compound; space group; system; method; remark; ionization potential (IP) [eV]
CsRbCl2(10-10); P-3m1; slab thickness = 12.0 Å; GGA-PBE; -; 6.24
GaAl2N2As(100); P21; slab thickness = 5.2 Å; PBE+D3(BJ); -; 5.50
Al3As2Sb; Imm2; (010) surface, 12.4 Å film; revTPSS; -; 4.91
WMo2S3Se3; Cm; freestanding sheet, N = 2 layers; r²SCAN+rVV10; doubtful; 4.58
Mg2CdZnS4; R-3m; (11-20) surface, 7.4 Å film; GGA-PBEsol; -; 5.28
TiZrO4; P-421m; (100) surface, 7.2 Å film; vdW-DF-cx; -; 7.31
Ga4AlP4As; R3m; (11-20) surface, 5.8 Å film; WC; -; 5.32
Sn2STe(11-20); R-3m; slab thickness = 4.3 Å; SCAN; -; 4.95